Q: What does rVV10 give for NbS4Se2Sn2 in C2/m, No. 12 (+1.5% biaxial strain in the (001) plane)?
A: The near-Fermi-level density of states (DOS, window half-width ≈ 0.2 eV) is 0.342 states/eV per atom, the strain energy per atom is 2.735 meV per atom and the average in-plane stress (tensile positive) is 1.166 GPa.